Compound	Space group	Case	Theory	Remark	Result
CsPt<sub>3</sub>	P6<sub>3</sub>/mmc	-	PBE	-	volume 29.0 Å³ per atom
P<sub>6</sub>PbPt<sub>4</sub>	C2/c	-	r2SCAN	-	magnetization M 0.00 Bohr magnetons per atom
LiO<sub>5</sub>PTi	P2<sub>1</sub>/c	-	DD-r2SCANH	-	offset of the lowest direct gap above the band gap computed with DD-r²SCANH 0.03 eV
Cu<sub>2</sub>GePbS<sub>4</sub>	P3<sub>1</sub>21	(0001) surface plane, against: CdTe	HSE06, with the vacuum from r2SCAN+rVV10	-	E<sub>vac</sub> − E<sub>VBM</sub> (HSE06) 5.12 eV; HSE06 electron affinity 3.09 eV
as-grown Si:B (B concentration 10^18.15 cm⁻³, growth at 1200 °C)	-	-	HSE (25% exact exchange in Si, 33% in Ge) defect energies with mass action	an upper limit	log10 of the number of compensating elementary charges per cm³ 12
Al<sub>4</sub>GaMo	P6<sub>3</sub>22	no spin	r2SCAN	-	density 4.99 g/cm3; crystal binding energy relative to isolated atoms 4.04 eV per atom; N(E<sub>F</sub>) 0.168 per eV per atom
MoS2: monolayer MoS2 with 1 Cl, 1 N and 1 H added, and 1 S removed, structure 10de3e	-	-	r2SCAN	-	relative energy (starting structure = 0) -6.11 eV
H<sub>3</sub>C–Si(NH)–Si–Cl surface dimer at +1.5% strain	-	-	Quantum ESPRESSO (PBE, equivalent core)	-	Si 2p core-level shift of the left atom 0.41 eV; right-atom Si 2p BE shift 0.58 eV
C<sub>11</sub>H<sub>9</sub>O<sub>10</sub>	P-3	gap: G0W0, wavelength: 589, thickness: 500	r2SCAN with independent particles and G0W0's gap	-	spread of the absorption onset energy E<sub>onset</sub> between polarisations 0.71 eV; absorption coefficient at 589 nm 0.00 per μm; ε<sub>∞</sub> (IPA) 2.08; constringence 91.7
BaRh<sub>2</sub>	I4<sub>1</sub>/amd	-	PBEsol	-	formation energy from the elements 0.08 eV per atom
PbRh<sub>2</sub>Te	P-6m2	-	r2SCAN	-	formation energy from the elements -0.26 eV per atom
Cd<sub>2</sub>GeO<sub>4</sub>	Ama2	-	r2SCAN+rVV10	-	theoretical minimum direct energy gap 1.67 eV